DFT results

compound  space group  case  method  remark  result
HCOOH* → HCOO* + H* on Cp-precovered Ir(211) (1.6 Cp/nm²)  -  1.82 nm² cell  r²SCAN+rVV10//rev-vdW-DF2  not checked against measurements  reaction energy (each species adsorbed separately) -1.38 eV
monoclinic hafnium(IV) oxide  P2_1/c  C_O–Ta_Hf pair, charge -2, spin 1/2, on the O site with 4 Hf at a mean 2.20 Å, about C1 symmetry, nucleus: O with 3 Hf at 2.13 to 2.24 Å and 1 Ta at 2.20 Å, 2.2 Å from the atom with the most spin  HSE06 hybrid DFT  -  isotropic ¹⁷O hyperfine coupling a -0.17 MHz; axial ¹⁷O hyperfine coupling b (A∥ = a + 2b) -4.89 MHz; quadrupole coupling eQVzz/h of ¹⁷O -1.04 MHz; field-gradient asymmetry η 0.68; net spin on the atom (in its Voronoi cell) 0.048 electrons; net p spin on the atom (in its PAW sphere) 0.010 electrons
the reaction MoBr4* → MoBr3* + Br* on Mo(110) precovered with 10.7 O per nm²  -  1.12 nm² cell  harmonic transition-state theory on r²SCAN+rVV10//rev-vdW-DF2  the same calculation in rev-vdW-DF2 missed its lab check on clean surfaces' barriers; the layer has a lower arrangement that the search missed; the layer rearranges into a higher form than its reference, and a lower one may exist; may be too fast, as any rise to the separated fragments isn't counted  log10 of the reaction probability per collision from the gas (300 °C, if the layer doesn't block it) 0.0
amorphous In-Ga-Zn-O (In:Ga:Zn = 3:1:2)  -  O atom (bonded to 1 Ga and 3 Zn; 3.26 Å from the defect) at an O vacancy holding two H (charge 0; as two H on metals; the missing O was bonded to 2 In, 1 Ga and 1 Zn; nearest metals In at 2.0 Å, In at 2.2 Å, Ga at 2.3 Å, Zn at 2.8 Å and Ga at 3.3 Å)  LAK on r²SCAN geometries  such values missed their lab check; a learned potential made the glass; includes a lasting rearrangement of the glass  quadrupole coupling C_Q of ¹⁷O 1.48 MHz